Simulation summary

cubic Cu3VS4(100) on TiO2(112) (I4_1/amd) | r2SCAN+rVV10 with HSE06 band edges | valence offset (film less substrate) 2.61 eV | conduction offset (film less substrate) 1.02 eV
hexagonal ZnO(11-20) on tetragonal AlInP2(112) [zincblende (110)] | r2SCAN+rVV10 with HSE06 band edges | valence offset (film less substrate) -1.31 eV | conduction offset (film less substrate) -0.97 eV
cubic SiC2N4(100) on tetragonal Ba2SnO4(001) | r2SCAN+rVV10 with HSE06 band edges | valence offset (film less substrate) -0.62 eV | conduction offset (film less substrate) 0.52 eV
chalcopyrite MgGeAs2(100) on cubic GaAs(100), lattice match 2 | HSE06 (remark: not checked against measurements) | valence offset (film less substrate) -0.29 eV | conduction offset (film less substrate) -0.10 eV
Pnma LaYO3(001) on Fm-3m ZrO2(110) | r2SCAN+rVV10 with HSE06 band edges | valence offset (film less substrate) -0.38 eV | conduction offset (film less substrate) 0.98 eV
hexagonal Si3N4(11-20) on high-temperature BaGeO3(001) | r2SCAN+rVV10 with HSE06 band edges | valence offset (film less substrate) 2.74 eV | conduction offset (film less substrate) 3.02 eV
R-3c GaBO3(10-11) on P-4m2 HgCdTe2(100) [zincblende (110)] | r2SCAN+rVV10 with HSE06 band edges | valence offset (film less substrate) -4.16 eV | conduction offset (film less substrate) 1.72 eV
cubic AgCl(110) on tetragonal FeF2(110) | r2SCAN+rVV10 with HSE06 band edges | valence offset (film less substrate) -0.69 eV | conduction offset (film less substrate) -2.04 eV